We ran r2SCAN molecular dynamics on one impact of a neutral 15 eV Ar atom on Si(100)-(2×1) surface with all dimers doubly occupied by F (one per dimer atom) (incident along the normal, on a line that passes 1.31 Å from Si 2.5 Å below the top and 0.63 Å from Si 3.9 Å below the top, slab at 0 K, depths below the host's highest atom, negative above it) (remark: one trajectory, not a mean) and found that its depth of the projectile at t = 265.6 fs is -3.28 angstrom.
We ran r2SCAN molecular dynamics on one impact of a neutral 25 eV He atom on clean (100) surface of tungsten (normal incidence, impact parameters 1.27 Å to top-layer W and 1.01 Å to W at depth 1.5 Å, slab at 0 K, depth measured from the topmost host atom, positive inward) (remark: one trajectory, not a mean) and found that its depth of the projectile at t = 0.4 fs is -3.27 angstrom, its depth of the projectile at t = 2.2 fs is -2.62 angstrom, its depth of the projectile at t = 4.1 fs is -1.97 angstrom, its depth of the projectile at t = 6 fs is -1.32 angstrom, its depth of the projectile at t = 8 fs is -0.68 angstrom and its depth of the projectile at t = 10.1 fs is -0.04 angstrom.
We ran r2SCAN molecular dynamics on one impact of a neutral 5 eV F atom on clean (111) surface of copper (normal incidence, aimed 0.1 Å from the topmost Cu atom, impact parameters 0.10 Å to top-layer Cu and 1.36 Å to Cu lying 2.1 Å below the top, slab temperature 0 K, depth measured from the topmost host atom (negative above it)) (remark: one trajectory, not a mean) and found that its depth of the projectile at t = 1.1 fs is -2.81 angstrom, its depth of the projectile at t = 8.4 fs is -2.18 angstrom, its depth of the projectile at t = 15.2 fs is -1.55 angstrom, its depth of the projectile at t = 20.1 fs is -1.27 angstrom, its depth of the projectile at t = 29.2 fs is -1.63 angstrom and its depth of the projectile at t = 40.9 fs is -2.23 angstrom.
We ran r2SCAN molecular dynamics on one impact of a neutral 25 eV Ar atom on amorphous SiO2 (1.4 free OH nm⁻²) (target at 0 K, bombarded at normal incidence, line of incidence 0.34 Å from O (0.6 Å below the surface) and 1.46 Å from Si (1.2 Å below), depth zero at the highest host atom, negative on the vacuum side) (remark: one trajectory, not a mean; a learned potential made the glass) and found that its depth of the projectile at t = 49.4 fs is 0.37 angstrom, its depth of the projectile at t = 67.4 fs is 0.74 angstrom, its depth of the projectile at t = 100.4 fs is 1.38 angstrom, its depth of the projectile at t = 148.4 fs is 2.23 angstrom, its depth of the projectile at t = 262.4 fs is 1.63 angstrom and its depth of the projectile at t = 329.9 fs is 0.58 angstrom.
We ran r2SCAN molecular dynamics on one impact of a neutral 25 eV Ne atom on bare monoclinic HfO2(-111) (incident along the normal, aimed at a point 0.1 Å from the highest Hf atom, on a line that passes 1.69 Å from O at the top and 0.10 Å from Hf 0.9 Å below the top, slab at 0 K, depths below the host's highest atom, negative above it) (remark: one trajectory, not a mean) and found that its depth of the projectile at t = 27.3 fs is -1.02 angstrom, its depth of the projectile at t = 32.5 fs is -1.66 angstrom and its depth of the projectile at t = 37.7 fs is -2.29 angstrom.
When one impact of a neutral 14 eV Ar atom on (0001) surface of graphite (incidence angle 45° from the surface normal, impact parameters 1.42 and 0.43 Å to two top-layer C atoms, slab at 0 K, depth measured from the topmost host atom, positive inward) is calculated with r2SCAN molecular dynamics (remark: one trajectory, not a mean), the depth of the projectile at t = 1.3 fs is -3.27 angstrom, the depth of the projectile at t = 9.2 fs is -2.81 angstrom, the depth of the projectile at t = 17.2 fs is -2.36 angstrom, the depth of the projectile at t = 25.7 fs is -1.95 angstrom, the depth of the projectile at t = 31.5 fs is -1.76 angstrom and the depth of the projectile at t = 35.7 fs is -1.67 angstrom.
When one impact of a neutral 25 eV Ar atom on (100)-oriented Si0.5Ge0.5 (2×1 surface reconstruction, termination of 1 Cl/dimer atom) (incident along the normal, aimed at a point 0.1 Å from the middle of the widest gap between the top atoms, on a line that passes 1.85 Å from Ge 1.2 Å below the top and 0.23 Å from Ge 2.5 Å below the top, slab at 0 K, depths below the host's highest atom, negative above it) is calculated with r2SCAN molecular dynamics (remark: one trajectory, not a mean), the depth of the projectile at t = 1.2 fs is -4.56 angstrom, the depth of the projectile at t = 7.1 fs is -3.91 angstrom, the depth of the projectile at t = 13 fs is -3.26 angstrom, the depth of the projectile at t = 19 fs is -2.61 angstrom, the depth of the projectile at t = 25 fs is -1.96 angstrom and the depth of the projectile at t = 31.1 fs is -1.31 angstrom.
We ran r2SCAN molecular dynamics on one impact of a neutral 6.8 eV Xe atom on clean (111) surface of platinum (incidence angle 30° from the surface normal, impact parameters 1.76 and 1.02 Å to two top-layer Pt atoms, slab at 0 K, depth measured from the topmost host atom, positive inward) (remark: one trajectory, not a mean) and found that its depth of the projectile at t = 1.3 fs is -4.41 angstrom, its depth of the projectile at t = 24 fs is -3.78 angstrom, its depth of the projectile at t = 44.4 fs is -3.21 angstrom, its depth of the projectile at t = 64.9 fs is -2.65 angstrom, its depth of the projectile at t = 86.5 fs is -2.11 angstrom and its depth of the projectile at t = 96.5 fs is -1.92 angstrom.